DFT results

compound  system  method  remark  result
non-crystalline SiO2 bearing 4.1 surface OH groups per nm²  reaction O-H* + O-Ta(NtBu)(NMe2)2* → (O)2Ta(NtBu)(NMe2)* + HNMe2 (later ligand exchange; following O-H* + Ta(NtBu)(NMe2)3 → O-Ta(NtBu)(NMe2)2* + HNMe2; the grafted Ta is bonded to one O of the surface), 1.45 nm² supercell  r²SCAN+rVV10  one patch of a glass that a learned potential made; charges from the smooth valence density  net charge on the reacting O atom from Bader analysis of the transition state -1.54 e; net charge on the reacting H atom from Bader analysis of the transition state 0.59 e; net charge on the reacting Ta atom from Bader analysis of the transition state 2.45 e; net charge on the reacting N atom from Bader analysis of the transition state -1.31 e
hydroxylated monoclinic HfO2(-111) with 2.3 terminal and 2.3 bridging OH/nm²  reaction Co(CO)3(NO) → Co(CO)2(NO)* + CO (neutral ligand's displacement), 1.31 nm² surface cell  r²SCAN+rVV10  -  qB(reacting O, TS) -1.36 e; qB(reacting Co, TS) 0.81 e; qB(reacting C, TS) 1.06 e
hydroxylated bixbyite In2O3(111), with 3.4 bridging OH per nm²  reaction OH* + NH3 → NH2* + H2O (surface group's replacement), 1.78 nm² cell  r²SCAN+rVV10  -  qB(reacting O, TS) -1.25 e; qB(reacting N, TS) -1.25 e; qB(reacting H, TS) 0.60 e
clean α-Al2O3(0001) surface  etch step CH3Cl(g) → CH3 (on 1 O) + Cl (on 1 Al), with the surface's O-Al and O-Al formed (CH3Cl breaking its C-Cl bond), 1.37 nm² surface cell  r²SCAN+rVV10  -  Bader atomic charge of the reacting oxygen atom in the transition-state structure -1.58 e; Bader atomic charge of the reacting aluminum atom in the transition-state structure 2.56 e; Bader atomic charge of the reacting carbon atom in the transition-state structure 0.07 e; Bader atomic charge of the reacting chlorine atom in the transition-state structure -0.65 e